Calculated properties

* vanadium aluminum carbide (P63/mmc), vacancy-assisted lanthanum migration, replacing aluminum, with an aluminum-site vacancy as its partner: PBEsol on r2SCAN geometries (remark: not checked against measurements; may not be converged with the cell's size) vacancy–solute binding energy, positive for attraction 1.36 eV
* diniobium nitride (P-31m), vacancy-assisted vanadium migration, replacing niobium, with a niobium-site vacancy as its partner: optB86b-vdW on r2SCAN geometries (remark: not checked against measurements) vacancy–solute binding energy, positive for attraction 0.13 eV
* TiAlN2 (I41/amd), vacancy-assisted antimony migration, alloy with ordered site occupancy, diffusing atom at a N lattice site, forming a pair with a missing N atom: r²SCAN (remark: not checked against measurements) vacancy–solute binding energy, positive for attraction 1.21 eV
* zirconium disilicide (Cmcm), vacancy-assisted nickel migration, replacing Zr, paired with a vacancy on the Zr sublattice, axis lengths c < a < b: RPBE on r2SCAN geometries (remark: not checked against measurements) vacancy–solute binding energy, positive for attraction 0.43 eV
* WC (P-6m2), Cr migration by the vacancy mechanism, on W's site, paired with a vacancy of W: optB86b-vdW on r2SCAN geometries (remark: not checked against measurements) vacancy–solute binding energy, positive for attraction 0.06 eV
* HfN (Fm-3m), Mg migration by the vacancy mechanism, on Hf's site, paired with a vacancy of Hf: optB86b-vdW on r2SCAN geometries (remark: not checked against measurements) vacancy–solute binding energy, positive for attraction 0.03 eV
* NbAl3 (I4/mmm), Si migration by the vacancy mechanism, on Al's site, paired with a vacancy of Al: PBEsol on r2SCAN geometries (remark: not checked against measurements) vacancy–solute binding energy, positive for attraction 0.30 eV
* tantalum nitride (P-6m2), vacancy-assisted iridium migration, replacing tantalum, with a tantalum-site vacancy as its partner: PBEsol on r2SCAN geometries (remark: not checked against measurements; may not be converged with the cell's size) vacancy–solute binding energy, positive for attraction 1.81 eV
* trimolybdenum silicide (Pm-3n), vacancy-assisted rhodium migration, replacing molybdenum, with a molybdenum-site vacancy as its partner: optB86b-vdW on r2SCAN geometries (remark: not checked against measurements) vacancy–solute binding energy, positive for attraction 0.77 eV
* platinum dialuminide (Fm-3m), vacancy-assisted zinc migration, replacing aluminum, with an aluminum-site vacancy as its partner: RPBE on r2SCAN geometries (remark: not checked against measurements) vacancy–solute binding energy, positive for attraction 0.02 eV
* tantalum diboride (P6/mmm), vacancy-assisted manganese migration, replacing tantalum, with a tantalum-site vacancy as its partner: PBEsol on r2SCAN geometries (remark: not checked against measurements) vacancy–solute binding energy, positive for attraction -0.03 eV
* molybdenum phosphide (P-6m2), vacancy-assisted palladium migration, replacing phosphorus, with a phosphorus-site vacancy as its partner: optB86b-vdW on r2SCAN geometries (remark: not checked against measurements) vacancy–solute binding energy, positive for attraction 0.03 eV
* titanium diboride (P6/mmm), vacancy-assisted lanthanum migration, replacing titanium, with a titanium-site vacancy as its partner: r²SCAN (remark: not checked against measurements; may not be converged with the cell's size) vacancy–solute binding energy, positive for attraction 0.37 eV
* palladium silicide (P-62m), vacancy-assisted yttrium migration, replacing palladium, with a palladium-site vacancy as its partner: PBEsol on r2SCAN geometries (remark: not checked against measurements) vacancy–solute binding energy, positive for attraction 0.18 eV
* CuAl2 (I4/mcm), Bi migration by the vacancy mechanism, on Al's site, paired with a vacancy of Al: PBEsol on r2SCAN geometries (remark: not checked against measurements) vacancy–solute binding energy, positive for attraction 0.67 eV
* MoN (Pnma), Sn migration by the vacancy mechanism, on Mo's site, paired with a vacancy of Mo, axes b < c < a: r²SCAN (remark: not checked against measurements; the perfect host can distort, which makes this less sure; a structure wasn't relaxed in its final electronic state) vacancy–solute binding energy, positive for attraction 1.14 eV